compound  space group  system  method  remark  result
Ta3Nb4Ir6  R-3m  -  r2SCAN meta-GGA  -  density of states within about 0.4 eV of the Fermi energy 0.788 states/eV per atom
monoclinic ordered TaMo₀.₅W₀.₅SiC₃  #8  -  HISS  -  density of states within about 0.4 eV of the Fermi energy 0.241 states/eV per atom
TiAlCu3  R-3m  R-3m order with 57% unlike pairs  r2SCAN meta-GGA  -  density of states within about 0.4 eV of the Fermi energy 0.455 states/eV per atom; spin polarization near the Fermi level 15.28 %; highest spin moment of any atom 0.513 μB
monoclinic Pt₂NiAgCo₈  #10  -  HSE06 hybrid DFT  -  density of states within about 0.4 eV of the Fermi energy 0.270 states/eV per atom; spin polarization near the Fermi level -41.10 %; highest spin moment of any atom 2.294 μB
trigonal ZrNb₂WS₈  #156  -  DFT-LDA  -  density of states within about 0.4 eV of the Fermi energy 0.463 states/eV per atom
Ta2MnPt9  P4/mmm  on the lattice of Zr2MnPt9  HSE06 hybrid DFT  -  density of states within about 0.4 eV of the Fermi energy 0.187 states/eV per atom; spin polarization near the Fermi level 2.13 %; highest spin moment of any atom 4.564 μB
monoclinic Ba₃Zn₆Al₃SiGe₂  #5  -  DFT (PBEsol)  -  density of states within about 0.4 eV of the Fermi energy 0.321 states/eV per atom
C10H6Br2AuI4N2  P-1  -  TASK  doubtful: a missing or small moment may come from starting with too little spin, or none  density of states within about 0.4 eV of the Fermi energy 0.113 states/eV per atom